First-principles data

Q: What does PBE+D3(BJ) give for a free-standing 2D crystal of orthorhombic VAsO<sub>5</sub> in Pmn2<sub>1</sub>, #31 (2-layer slab)?
A: The cleavage energy is 0.4 J/m².

Task: estimate the GGA-PBEsol result for cubic ordered CaSe<sub>0.75</sub>S<sub>0.25</sub> in Pm-3m, #221.
Answer: computed bandgap energy 1.9 eV